Computed values

formula; symmetry; functional; result
tetragonal Au1 Hf2 Pt2; No. 127; DFT-r2SCAN; "EFG Vzz (Au) 27.3 ×10²¹ V/m²; gold electric field gradient (EFG) asymmetry parameter 0.00; unsigned quadrupole coupling constant (QCC) of Au 361 MHz; highest Au NQR frequency 180 MHz"
orthorhombic Ir1 Mg1 Sn1; No. 62; DFT-r2SCAN; "EFG Vzz (Ir) 8.59 ×10²¹ V/m²; iridium electric field gradient (EFG) asymmetry parameter 0.53"
monoclinic Ag6 Al1 Au2; No. 12; DFT-r2SCAN; "EFG Vzz (Au) -3.42 ×10²¹ V/m²; gold electric field gradient (EFG) asymmetry parameter 0.13; unsigned quadrupole coupling constant (QCC) of Au 45.2 MHz; highest Au NQR frequency 22.7 MHz"
orthorhombic Mo1 Pt5; No. 65; DFT-r2SCAN; "EFG Vzz (Mo) 0.49 ×10²¹ V/m²; molybdenum electric field gradient (EFG) asymmetry parameter 0.90; unsigned quadrupole coupling constant (QCC) of Mo 0.262 MHz; highest Mo NQR frequency 0.070 MHz"
Hg2Cd; I4/mmm; DFT-r2SCAN; "EFG Vzz (Hg) -24.2 ×10²¹ V/m²; mercury electric field gradient (EFG) asymmetry parameter 0.00; unsigned quadrupole coupling constant (QCC) of Hg 226 MHz; highest Hg NQR frequency 113 MHz"
monoclinic Ag2 Ba6 Pd1 Pt1; No. 14; DFT-r2SCAN; "EFG Vzz (Pt) -3.47 ×10²¹ V/m²; platinum electric field gradient (EFG) asymmetry parameter 0.85"
triclinic Au1 Ge1 La3; No. 2; DFT-r2SCAN; "EFG Vzz (Au) 15.9 ×10²¹ V/m²; gold electric field gradient (EFG) asymmetry parameter 0.88; unsigned quadrupole coupling constant (QCC) of Au 210 MHz; highest Au NQR frequency 118 MHz"
Zr3RhPt2Zn3; P-62m; DFT-r2SCAN; "EFG Vzz (Pt) 35.3 ×10²¹ V/m²; platinum electric field gradient (EFG) asymmetry parameter 0.00"
C11H16Cl2HgN4; P-1; r2SCAN+rVV10; "EFG Vzz (Hg) 22.4 ×10²¹ V/m²; mercury electric field gradient (EFG) asymmetry parameter 0.64; unsigned quadrupole coupling constant (QCC) of Hg 210 MHz; highest Hg NQR frequency 112 MHz"
trigonal Br6 Cs1 Hg1 U1; No. 163; r2SCAN+U; "EFG Vzz (Hg) 2.17 ×10²¹ V/m²; mercury electric field gradient (EFG) asymmetry parameter 0.01"
monoclinic Au2 Co1 Ir1 La6; No. 14; DFT-r2SCAN; "EFG Vzz (Ir) -11.6 ×10²¹ V/m²; iridium electric field gradient (EFG) asymmetry parameter 0.66"
BaRhIr2Ga4; R-3m; DFT-r2SCAN; "EFG Vzz (Ir) -0.36 ×10²¹ V/m²; iridium electric field gradient (EFG) asymmetry parameter 0.00; unsigned quadrupole coupling constant (QCC) of Ir 7.07 MHz; highest Ir NQR frequency 3.53 MHz"
tetragonal Ir2 Ru1 Zr1; No. 123; DFT-r2SCAN; "EFG Vzz (Ru) 0.47 ×10²¹ V/m²; ruthenium electric field gradient (EFG) asymmetry parameter 0.00"
triclinic Au2 C1 Ir1 La8; No. 2; DFT-r2SCAN; "EFG Vzz (Ir) -45.9 ×10²¹ V/m²; iridium electric field gradient (EFG) asymmetry parameter 0.41; unsigned quadrupole coupling constant (QCC) of Ir 906 MHz; highest Ir NQR frequency 465 MHz; EFG Vzz (Au) -13.4 ×10²¹ V/m²; gold electric field gradient (EFG) asymmetry parameter 0.69"
tetragonal Pt4 Rh1 Ru4; No. 139; DFT-r2SCAN; EFG Vzz (Rh) 0.48 ×10²¹ V/m²
IrCuSn4; I41/amd; DFT-r2SCAN; "EFG Vzz (Ir) -1.35 ×10²¹ V/m²; iridium electric field gradient (EFG) asymmetry parameter 0.00; unsigned quadrupole coupling constant (QCC) of Ir 26.6 MHz; highest Ir NQR frequency 13.3 MHz"
monoclinic Au1 I1 K2; No. 11; r2SCAN+rVV10; "EFG Vzz (Au) 17.5 ×10²¹ V/m²; gold electric field gradient (EFG) asymmetry parameter 0.46; unsigned quadrupole coupling constant (QCC) of Au 231 MHz; highest Au NQR frequency 120 MHz"
tetragonal Ca2 Ga4 Ir1 Pd3; No. 115; DFT-r2SCAN; "EFG Vzz (Ir) 14.4 ×10²¹ V/m²; iridium electric field gradient (EFG) asymmetry parameter 0.00"
trigonal Au1 In1 Sb1; No. 156; r2SCAN+rVV10; "EFG Vzz (Au) 1.06 ×10²¹ V/m²; gold electric field gradient (EFG) asymmetry parameter 0.00; unsigned quadrupole coupling constant (QCC) of Au 14.1 MHz; highest Au NQR frequency 7.04 MHz"
orthorhombic Au1 Ba2 Se1; No. 63; r2SCAN+rVV10; "EFG Vzz (Au) 13.4 ×10²¹ V/m²; gold electric field gradient (EFG) asymmetry parameter 0.07; unsigned quadrupole coupling constant (QCC) of Au 177 MHz; highest Au NQR frequency 88.7 MHz"
LaNiIrSnP; P4/nmm; DFT-r2SCAN; "EFG Vzz (Ir) 0.60 ×10²¹ V/m²; iridium electric field gradient (EFG) asymmetry parameter 0.00; unsigned quadrupole coupling constant (QCC) of Ir 11.8 MHz; highest Ir NQR frequency 5.90 MHz"
Ba6ZnIn3; P21/m; DFT-r2SCAN; "EFG Vzz (Zn) 3.58 ×10²¹ V/m²; zinc electric field gradient (EFG) asymmetry parameter 0.22; unsigned quadrupole coupling constant (QCC) of Zn 10.6 MHz; highest Zn NQR frequency 3.14 MHz"
Cu5Au; Cm; DFT-r2SCAN; "EFG Vzz (Au) -9.22 ×10²¹ V/m²; gold electric field gradient (EFG) asymmetry parameter 0.44; unsigned quadrupole coupling constant (QCC) of Au 122 MHz; highest Au NQR frequency 62.9 MHz"
TaPt9Zn2; P4/mmm; DFT-r2SCAN; "EFG Vzz (Ta) -2.68 ×10²¹ V/m²; unsigned quadrupole coupling constant (QCC) of Ta 205 MHz; highest Ta NQR frequency 44.0 MHz"
monoclinic Ir1 Rh5 Zr4; No. 12; DFT-r2SCAN; "EFG Vzz (Ir) 23.7 ×10²¹ V/m²; iridium electric field gradient (EFG) asymmetry parameter 0.99; unsigned quadrupole coupling constant (QCC) of Ir 467 MHz; highest Ir NQR frequency 269 MHz"
orthorhombic Au1 Ce1 K1 S3; No. 63; r2SCAN+rVV10; "EFG Vzz (Au) -18.1 ×10²¹ V/m²; gold electric field gradient (EFG) asymmetry parameter 0.25; unsigned quadrupole coupling constant (QCC) of Au 240 MHz; highest Au NQR frequency 121 MHz"
FeRh9Pt2; P4/mmm; DFT-r2SCAN; "EFG Vzz (Pt) 0.70 ×10²¹ V/m²; platinum electric field gradient (EFG) asymmetry parameter 0.00"
tetragonal Pt1 Rh1 Ru1; No. 107; DFT-r2SCAN; "EFG Vzz (Pt) 1.96 ×10²¹ V/m²; platinum electric field gradient (EFG) asymmetry parameter 0.00"
Ba3Pt2In3; Cmcm; DFT-r2SCAN; "EFG Vzz (Pt) -18.9 ×10²¹ V/m²; platinum electric field gradient (EFG) asymmetry parameter 0.62"
tetragonal Ba2 Ir1 O4; No. 123; DFT-r2SCAN; "EFG Vzz (Ir) 50.5 ×10²¹ V/m²; iridium electric field gradient (EFG) asymmetry parameter 0.00"
tetragonal Ir1 Mn1 Rh2; No. 123; DFT-r2SCAN; "EFG Vzz (Ir) -3.88 ×10²¹ V/m²; iridium electric field gradient (EFG) asymmetry parameter 0.00; unsigned quadrupole coupling constant (QCC) of Ir 76.5 MHz; highest Ir NQR frequency 38.2 MHz"
tetragonal Au1 Zn2 Zr3; No. 123; DFT-r2SCAN; "EFG Vzz (Au) -16.2 ×10²¹ V/m²; gold electric field gradient (EFG) asymmetry parameter 0.00; unsigned quadrupole coupling constant (QCC) of Au 214 MHz; highest Au NQR frequency 107 MHz"